- PbSiBi₂ (space group R3m, rhombohedral): vdW-DF-C09 density of states within about 0.2 eV of the Fermi energy 0.497 states/eV per atom, average Fermi velocity 7.696 10⁵ m/s
- FePt (space group Pm-3m, cubic), at the lattice parameters of MnFe: PBEsol density of states within about 0.2 eV of the Fermi energy 1.265 states/eV per atom, average Fermi velocity 4.255 10⁵ m/s, spin polarisation in the vicinity of the Fermi level -32.90 %, C11 400.5 GPa, C12 677.4 GPa, C44 309.9 GPa